Computed values

crystal; symmetry; case; method; remark; result
Ba8Nb7O24; P3m1; -; DFT-r2SCAN; -; heat of formation -3.14 eV/atom
nickel iridium antimonide NiIrSb; No. 194; (11-21) face, no spin; DFT-r2SCAN; perhaps lowered by a distortion; surface energy σ 0.52 J/m2
iridium gallium tin boride Ir6GaSn2B3; No. 189; -; DFT-r2SCAN; -; heat of formation -0.29 eV/atom
cubic SrTaO3; -; -; r2SCAN+rVV10; -; heat of formation -3.18 eV/atom
Al15Sn8SbO32; No. 1; -; r2SCANh; -; mean atomic volume 14.3 Å^3/atom
aluminum antimonate; No. 109; (100) face; DFT-r2SCAN; -; valence band maximum below the vacuum level 7.95 eV
Cu7Ga8Se16; P-4; -; RPBE; −0.48 eV on another face; hydrogen adsorption energy calculated with the RPBE functional -0.15 eV
CsLiGa2Te2S2; No. 12; -; r2SCAN+rVV10; -; heat of formation -0.95 eV/atom
Li2CuPO4; No. 63; -; DFT-HSE06; -; heat of formation -2.09 eV/atom
Be2BPN4; No. 82; (102) face; DFT-r2SCAN; may be polar; surface energy σ 2.79 J/m2
cesium barium germanide CsBa3Ge4; No. 59; (001) face; DFT-r2SCAN; -; work function φ 1.17 eV
Cu2BeSiSe4; No. 82; -; derived from a search for surface states (r2SCAN); a learned potential puts a cut that couldn't be used 0.06 J/m² lower; fraction of the bulk semilocal band gap retained at the surface 6 %
gadolinium bismuth oxide Gd2Bi4O9; No. 72; -; DFT-r2SCAN; -; "shear elastic modulus 26 GPa; tensile modulus 65 GPa"
tantalum gold carbide Ta2Au2C; No. 164; -; DFT-r2SCAN; -; bulk elastic modulus 195 GPa
lanthanum palladium germanide LaPdGe2; No. 63; -; DFT-r2SCAN; -; mean atomic volume 21.2 Å^3/atom
MgSc6C2O6; No. 63; -; DFT-HSE06; -; calculated energy band gap 0.75 eV
scandium zirconium nitride Sc2Zr7N10; No. 12; -; DFT-r2SCAN; -; "shear elastic modulus 158 GPa; tensile modulus 384 GPa"
Ti6IrPt6Ge2As5; P1; -; DFT-r2SCAN; -; magnetic moment 0.00 Bohr magnetons per atom
GaSbSe; No. 55; -; r2SCAN+D4; -; bulk elastic modulus 21 GPa
Mg2Pt2SbTe; No. 115; -; RPBE; -; hydrogen adsorption energy calculated with the RPBE functional -0.23 eV
hafnium zirconium aluminum carbide Hf2ZrAlC2; No. 194; -; DFT-r2SCAN; -; "weighted surface energy of the Wulff shape 2.17 J/m2; Wulff area fraction of the main facet family 49 %; particle flatness (Wulff model) 1; Wulff shape elongation 1.08; sphericity of the equilibrium crystal shape 0.92; formation energy of a 5 nm nanoparticle -0.603 eV/atom"
Li2ZrO3; C2/m; O vacancy; r2SCAN, against HSE06's band edges; -; "depth of the V_O donor level below the conduction band edge 1.15 eV; ionisation energy of the defect's deepest level with respect to the closer band edge 2.01 eV; acceptor transition level relative to the valence band maximum 5.32 eV"
calcium hafnium oxide Ca6HfO8; No. 65; -; DFT-HSE06; -; heat of formation -3.10 eV/atom
Cd3Sn; Pmmn; (201) surface; DFT-r2SCAN; -; surface energy σ 0.38 J/m2